{"formula": "the reaction Ru(C2H5)Cp(CO)2* + O* → Ru(cyclo[CCHCHCHCH])(C2H5)(CO)2* + OH* on Ru(10-11)", "xc": "harmonic transition-state theory on optB88-vdW//rev-vdW-DF2", "remark": "the same calculation in rev-vdW-DF2 missed its lab check on barriers; a ligand is bound by another atom than usual; an adsorbate's ring lies on the surface, and has nearly left its metal", "log10 of the reverse rate constant in s⁻¹ at 300 °C, per site at unit coverages": -2.9}